Calculated properties

formula & space group & system & functional & remark & result \\
\hline
monoclinic Na3B3O4(OH)4 & Cc & - & r2SCAN & without LO-TO splitting & highest Γ-point phonon frequency 3444 cm-1 \\
orthorhombic LiVPO4 & Cmcm & temperature: 300 K & r2SCAN+U & - & upper cut-off frequency enclosing 50% of the integrated spectral thermal conductivity κ(ω) 100 cm-1; upper cut-off frequency enclosing 90% of the integrated spectral thermal conductivity κ(ω) 199 cm-1 \\
cubic Rb2NaMoF6 & Fm-3m & - & r2SCAN+U & - & net spin moment 0.30 μB/atom \\
cubic Mn3Co8Si5 & Pm-3m & - & r2SCAN & - & square root of the per-axis mean-square displacement (MSD) of Mn at 0 K 0.037 Å; square root of the per-axis mean-square displacement (MSD) of Co at 0 K 0.037 Å; square root of the per-axis mean-square displacement (MSD) of Si at 0 K 0.045 Å \\
LaNiSn2 & Cmcm & - & r2SCAN & without LO-TO splitting & highest Γ-point phonon frequency 237 cm-1 \\
Ba2Fe3O8 & P-1 & at 300 K & r2SCAN+U & - & upper cut-off frequency enclosing 50% of the integrated spectral thermal conductivity κ(ω) 54 cm-1; upper cut-off frequency enclosing 90% of the integrated spectral thermal conductivity κ(ω) 291 cm-1 \\
triclinic Ca4MgAl2Si3O14 & P1 & - & r2SCAN & signs depend on the cell's orientation & piezoelectric charge constant (d31) 0.5 pC/N; piezoelectric charge constant (d32) 0.5 pC/N; piezoelectric charge constant (d33) 1.1 pC/N; piezoelectric charge constant (d34) -0.5 pC/N; piezoelectric charge constant (d35) -4.8 pC/N; piezoelectric charge constant (d36) 6.1 pC/N \\
rhombohedral Sn3(PO4)F3 & R3 & - & r2SCAN & - & elastic constant C11 32.2 GPa; elastic constant C12 6.4 GPa; elastic constant C13 7.2 GPa; elastic constant C33 61.8 GPa; elastic constant C44 15.0 GPa; elastic constant C14 5.1 GPa \\
monoclinic Ca2LaNbO6 & Pc & - & r2SCAN & - & average on-site IFC (Ca) 139 N/m; average on-site IFC (La) 190 N/m; average on-site IFC (Nb) 441 N/m; average on-site IFC (O) 167 N/m \\
wurtzite ZnS & P63mc & - & r2SCAN & - & temperature derivative of the conduction band minimum energy at 300 K without thermal expansion -0.28 meV/K; ZPR_c at fixed lattice constants -50 meV; conduction band edge shift at 300 K (fixed lattice) -108 meV \\
CoNb2O6 & Pbcn & at 300 K & r2SCAN+U & - & median free path of the heat carriers 34 nm; median speed of heat-carrying phonons 3.2 km/s; median lifetime of the phonons responsible for heat conduction 8.3 ps \\
tetragonal AcOBr & P4/nmm & temperature: 300 K & r2SCAN & - & upper cut-off frequency enclosing 50% of the integrated spectral thermal conductivity κ(ω) 62 cm-1; upper cut-off frequency enclosing 90% of the integrated spectral thermal conductivity κ(ω) 313 cm-1 \\